Computed values

We ran ωB97M-V/SMD//B3LYP-D4 on the aqueous cleavage of the Si-Ge bond of SiH-Ge at a corner of a ten-atom cage cut from silicon and capped with H, as on a (111) face, with Si elsewhere (a cluster model of SiGe) by HF2⁻ (3 further explicit waters, etchant at 1 mol/L, associative path) (remark: this method missed its lab check; no saddle was found, so a constrained structure stands in for it) and found that its electronic energy of the second transition state relative to the separated reactants (Si-Ge breaks) is 32.7 kJ/mol.
We ran ωB97M-V/SMD//B3LYP-D4 on the reaction of SiH₂(GeH₃)–OH (model compound for SiGe) with HF and the H₃O⁺ ion that cleaves the Si–O linkage in water (microsolvated by 3 additional H2O, c(preassociated etchant) = 1 mol/L, associative path) (remark: this method missed its lab check; no saddle was found, so a constrained structure stands in for it) and found that its electronic energy of the second transition state relative to the separated reactants (Si-O breaks) is -49.5 kJ/mol.
We ran ωB97M-V/SMD//B3LYP-D4 on the breaking by HF₂⁻ in the presence of NH₄⁺, in water, of the Si-Si bond of a corner SiF-Si on a ten-atom silicon cage capped with H (a (111)-face cluster model of silicon) (microsolvated by 3 additional H2O, c(preassociated etchant) = 1 mol/L, associative path) (remark: this method missed its lab check; no saddle was found, so a constrained structure stands in for it) and found that its electronic energy of the second transition state relative to the separated reactants (Si-Si breaks) is 29.2 kJ/mol.
When the aqueous cleavage of the Si-B bond of SiH2(OH)-BH3⁻ (a cluster model of boron-doped silicon) by HF2⁻ with NH4⁺ (3 further explicit waters, etchant at 1 mol/L, its parts already together, direct path with no adduct) is calculated with ωB97M-V/SMD//B3LYP-D4 (remark: this method missed its lab check; no saddle was found, so a constrained structure stands in for it), the electronic energy of the second transition state relative to the separated reactants (Si-F forms and Si-B breaks) is -6.1 kJ/mol.
We ran ωB97M-V/SMD//B3LYP-D4 on the oxidation of the In–As bond in In(OH)₂(H₂O)-AsH₂ (a cluster model of InAs) by aqueous H₂O₂ in the presence of H₃O⁺ (extra explicit H2O: 3, etchant: 1 M and preassociated, oxidation: multistep) (remark: this method missed its lab check; includes the metal's uptake of water; the metal may hold too few waters) and found that its electronic energy of the second transition state relative to the separated reactants (In-O forms) is -379.3 kJ/mol and its electronic energy of the second intermediate relative to the separated reactants (with the bond whole and a new group other than water on the metal after the oxidant has split) is -401.3 kJ/mol.